Simulation summary

| formula | symmetry | method | density of electronic states g(E) within roughly 0.2 eV on either side of the Fermi level [states/eV per atom] | G_Hill [GPa] | polycrystalline Young's modulus (Hill) [GPa] | C11 [GPa] | C12 [GPa] | C13 [GPa] |
|---|---|---|---|---|---|---|---|---|
| ordered InP0.5Sb0.5 | R3m | LDA | 0.051 | 25.63 | 66.74 | 94.15 | 38.89 | 33.64 |